Calculated properties

PET-OMat-S (machine-learned potential) run on AlGa7P4As4 (space group P-1) finished: shear modulus (VRH average) = 14.68 GPa, Young's modulus (Voigt–Reuss–Hill average) = 41.25 GPa, frequency of the highest optical mode at Γ in the computed cell = 297.1 cm^-1, Al2PAs–Ga2PAs mixing energy (C2/m endmembers as reference) = 3.704 meV per atom, isotropic Poisson ratio (VRH) = 0.405, polycrystalline P-wave velocity = 4.172 km s⁻¹
SOGGA run on Sb2Te2SeS (space group P-1, #2) finished: shear modulus (VRH average) = 12.02 GPa, Young's modulus (Voigt–Reuss–Hill average) = 30.81 GPa, frequency of the highest optical mode at Γ in the computed cell = 301.1 cm^-1, SbTeSe–SbTeS mixing energy (C2/m endmembers as reference) = 4.050 meV per atom, isotropic Poisson ratio (VRH) = 0.282, polycrystalline P-wave velocity = 2.542 km s⁻¹
PET-OMat-S (machine-learned potential) run on AgCuPd2Ca4P4 (space group Imm2, #44) finished: shear modulus (VRH average) = 33.12 GPa, Young's modulus (Voigt–Reuss–Hill average) = 86.09 GPa, frequency of the highest optical mode at Γ in the computed cell = 332.8 cm^-1, Ca2PdCuP2–Ca2PdAgP2 mixing energy (P-6m2 endmembers as reference) = -5.285 meV per atom, isotropic Poisson ratio (VRH) = 0.300, polycrystalline P-wave velocity = 5.021 km s⁻¹
PBEsol run on BiLuO4 (space group P2/c, #13) finished: shear modulus (VRH average) = 27.50 GPa, Young's modulus (Voigt–Reuss–Hill average) = 77.50 GPa, isotropic Poisson ratio (VRH) = 0.409, polycrystalline P-wave velocity = 4.252 km s⁻¹, polycrystalline transverse sound velocity = 1.666 km s⁻¹
PET-MAD-S 1.6 (machine-learned potential) run on AlAgAu4Mg2 (space group R-3m, #166) finished: shear modulus (VRH average) = 23.62 GPa, Young's modulus (Voigt–Reuss–Hill average) = 65.66 GPa, C11 = 153.6 GPa, C12 = 85.65 GPa, C13 = 61.69 GPa, C33 = 170.0 GPa
PET-OMat-S (machine-learned potential) run on Ni3CuCs4As4 (space group P1, #1) finished: shear modulus (VRH average) = 11.26 GPa, Young's modulus (Voigt–Reuss–Hill average) = 28.74 GPa, frequency of the highest optical mode at Γ in the computed cell = 323.2 cm^-1, CsCuAs–CsNiAs mixing energy (C2/m endmembers as reference) = 6.201 meV per atom, isotropic Poisson ratio (VRH) = 0.276, polycrystalline P-wave velocity = 2.767 km s⁻¹
MACE-MPA-0 (machine-learned potential) run on Ru3CoNi2Si4 (space group P2/m, #10) finished: shear modulus (VRH average) = 73.31 GPa, Young's modulus (Voigt–Reuss–Hill average) = 198.1 GPa, frequency of the highest optical mode at Γ in the computed cell = 367.1 cm^-1, isotropic Poisson ratio (VRH) = 0.351, polycrystalline P-wave velocity = 6.548 km s⁻¹, polycrystalline transverse sound velocity = 3.134 km s⁻¹
PBEsol run on half-Heusler CdNaAs finished: shear modulus (VRH average) = 25.69 GPa, Young's modulus (Voigt–Reuss–Hill average) = 64.76 GPa, C11 = 81.52 GPa, C12 = 26.84 GPa, C44 = 24.64 GPa, isotropic Poisson ratio (VRH) = 0.261
PET-OMat-S (machine-learned potential) run on NiY8 (space group P-62m, #189) finished: shear modulus (VRH average) = 20.96 GPa, Young's modulus (Voigt–Reuss–Hill average) = 53.53 GPa, C11 = 66.31 GPa, C12 = 30.75 GPa, C13 = 24.13 GPa, C33 = 69.23 GPa
EAM (force field) run on Ta8Pt (space group Fmmm) finished: shear modulus (VRH average) = 62.96 GPa, Young's modulus (Voigt–Reuss–Hill average) = 170.0 GPa, isotropic Poisson ratio (VRH) = 0.350, polycrystalline P-wave velocity = 4.014 km s⁻¹, polycrystalline transverse sound velocity = 1.930 km s⁻¹, Debye temperature (elastic) = 246.8 K
PBEsol+D3(BJ) run on AlGaTeSe4 (space group I-4) finished: shear modulus (VRH average) = 27.78 GPa, Young's modulus (Voigt–Reuss–Hill average) = 66.33 GPa, frequency of the highest optical mode at Γ in the computed cell = 384.4 cm^-1, Al2TeSe4–Ga2TeSe4 mixing energy (I4/m endmembers as reference) = 1.134 meV per atom, isotropic Poisson ratio (VRH) = 0.194, polycrystalline P-wave velocity = 3.687 km s⁻¹
PET-OMat-S (machine-learned potential) run on In2FeSe4 (space group I-42m, #121) finished: shear modulus (VRH average) = 15.11 GPa, Young's modulus (Voigt–Reuss–Hill average) = 38.16 GPa, C11 = 39.81 GPa, C12 = 21.00 GPa, C13 = 20.98 GPa, C33 = 35.92 GPa